DFT results

C7H7CuINO [P212121] / r²SCAN+rVV10 / shortest H–C distance: 1.08 Å / shortest C–O distance: 1.22 Å / shortest N–C distance: 1.34 Å / smallest carbon–carbon separation d_min: 1.38 Å / shortest N–Cu distance: 2.00 Å / shortest Cu–I distance: 2.62 Å
C13H8Br2ClN3O2 [P-1] / r²SCAN+rVV10 / heat of formation: -0.09 eV atom⁻¹
Ir5RhSc6 [Cmmm] / r2SCAN / K_0: 176 GPa
BaSrMg2Ge2 [P4mm] / r2SCAN / plasma frequency: 0.93 eV / root-mean-square Fermi velocity: 4.19 ×10⁵ m/s / product of resistivity and mean free path: 251 ×10⁻¹⁶ Ω m² / minimum unscreened plasma frequency: 0.51 eV / largest principal value of ω_p: 1.08 eV / resistivity × MFP along the best axis: 192 ×10⁻¹⁶ Ω m²